Computed values

tetragonal (P42/nmc) HfO2 with Si on 6.25% of the cation sites and Ce on 6.25% of the cation sites, stress-free, one quasi-random Hf28Si2Ce2O64 cell by r2SCAN+rVV10 (remark: the tetragonal cell is distorted, and is tetragonal only on average; the cell is held, and may deform if free) → effective polar phonon frequency 207 cm-1
wurtzite AlN doped with 8.33% Dy on the cation sites, fully relaxed, one Al44Dy4N48 SQS, uniform switching through the layered hexagonal (P6_3/mmc) structure by r2SCAN+rVV10 → mean travel of the anions relative to the cations 1.165 Å, effective charge of an anion over its travel -2.98 e
amorphous InGaZnO4 (cooled at 270 K/ps), Ga atom (bonded to 4 O; 2.62 Å from the defect) at interstitial H (charge +1; as a hydroxyl; nearest metals Zn at 2.3 Å, In at 2.6 Å, Ga at 2.6 Å, Zn at 2.7 Å and In at 3.0 Å) by r2SCAN meta-GGA (remark: not checked against measurements; a learned potential made the glass; without the cell's charged background, about 0.2 eV higher per unit of positive charge; with the core hole its sign may differ) → initial-state Ga 1s binding-energy shift (relative to its element's mean in the defect-free film) 0.13 eV, initial-state Ga 1s binding-energy shift (relative to the same atom without the defect) -0.20 eV
gas-phase reaction Zr(NMe2)3 → Zr(NMe2)2 + NMe2 by PBE0-D3(BJ) (remark: not checked against measurements; a ground state's spin is unsure) → bond dissociation enthalpy at 298 K 370.0 kJ/mol, reaction entropy at 298 K and 1 bar 175 J/(mol K)